When the La(Hf)–Lu(Hf) pair in monoclinic hafnia (charge -1, spin 1/2, about C1 symmetry, nucleus: O with 1 O at 2.13 Å, 3 Hf at 2.19 to 2.21 Å and 1 Lu at 2.47 Å, 2.13 Å from the atom with the most spin) is calculated with r²SCAN on HSE06 geometries (remark: this charge is never the stable one; in a test radical the isotropic part was over 25% off the all-electron value), the isotropic hyperfine interaction with the oxygen-17 nucleus is -86.7 MHz and the anisotropic part b of the ¹⁷O hyperfine interaction (A∥ = a_iso + 2b) is -61.7 MHz.